Q: What does DFT-PBEsol give for tetragonal AuAgIr4Y6 (I4/mmm)?
A: The density is 10.85 g/cm³, the average nearest-neighbor distance is 2.944 Å, the cell parameter a is 4.807 Å, the c-axis lattice parameter is 21.29 Å and the average nearest-neighbor distance at the 14-coordinate Ir site is 3.152 Å.

Task: estimate the r2SCAN+rVV10 result for rhombohedral Sb3S4 (R-3m).
Answer: lowest ω_opt(Γ) (< 0 if imaginary) 31.99 cm-1

Task: estimate the DFT-PBEsol result for Pd7PbP2 (I4/mmm) (-1.2% biaxial strain in the (001) plane) (remark: doubtful).
Answer: DOS near EF (about ±0.2 eV) 0.414 states/eV per atom

Task: estimate the DFT-r2SCAN result for orthorhombic Nb2O5 (Pmma) (-1% biaxial strain parallel to (001)).
Answer: cell parameter a 7.292 Å, cell parameter along the b axis 3.800 Å, c-axis lattice parameter 6.220 Å, density 5.122 g/cm³, average nearest-neighbor distance 1.919 Å and shortest O–neighbor distance in the first coordination shell 1.900 Å
Experiment gives unstrained Nb2O5 (phase not stated) a density of 4.47 g/cm³ (given as specific gravity).

Q: What does DFT-PBEsol give for hexagonal Al3Pt2 (P63/mmc)?
A: The DOS near EF (about ±0.2 eV) is 0.415 states/eV per atom.

Task: estimate the DFT-HSE06 result for cubic Pt3Ta (Fm-3m).
Answer: lowest ω_opt(Γ) (< 0 if imaginary) 84.30 cm-1

Q: What does DFT-r2SCAN give for tetragonal GaMnSc2 (P4/mmm)?
A: The heat of formation is -0.40 eV per atom.

Q: What does PBEsol+SOC give for trigonal Ga2Co3Mn (P-3m1)?
A: The total magnetic moment per atom is 0.74 μ_B/atom.